Computed values

Hf2TiV2Se10 [P-3m1] | DFT-LDA | calculated energy gap 0.00 eV
BeSrCaFeO$_{6}$ [F$\bar{4}$3m, #216] | r2SCAN meta-GGA | average DOS within approximately ±0.2 eV of the Fermi level 0.302 states/eV per atom | spin polarisation in the vicinity of the Fermi level -99.97 % | maximum local spin moment 2.336 μ_B